{"formula": "amorphous phase of InGaZnO₄ (3 K/ps quench)", "case": "O atom (bonded to 1 Ga and 2 Zn; 3.75 Å from the defect) at interstitial H (charge +1; as a hydroxyl; nearest metals Ga at 2.5 Å, Ga at 2.6 Å, In at 2.6 Å, In at 2.7 Å and In at 2.7 Å)", "xc": "LAK on r2SCAN geometries", "remark": "such values missed their lab check; a learned potential made the glass", "¹⁷O quadrupolar coupling constant C_Q [MHz]": 5.17}